First-principles data

added V atom in a-Ru50Ta50, initially placed in the largest voids and relaxed, averaged over sites
functional: DFT-r2SCAN
remark: a learned potential made the glass
Bader charge of V at rest: 0.74 e
Bader atomic volume of V in the relaxed resting position: 10.8 Å3
magnetic moment of V at rest: 0.4 μB
minimum interatomic distance to V at its resting site: 2.33 Å

one V atom on unsupported monolayer h-BN with one missing B atom, where the adatom comes to rest
functional: r2SCAN+rVV10
electrons lost by V according to Bader charge analysis: 1.52 e
atomic moment of vanadium by Hirshfeld analysis: 1.89 μB
total magnetization: 2 μB
shortest V-N distance: 1.84 Å